Calculations on 3C-SiC (F-43m) with PBE yield an energy per atom referenced to the R3m structure of 0.38 meV atom⁻¹.